compound & symmetry & method & magnetic moment [Bohr magnetons per atom] \\
\hline
strontium gallium lead hydride SrGaPbH & P3m1 & DFT-HSE06 & 0.00 \\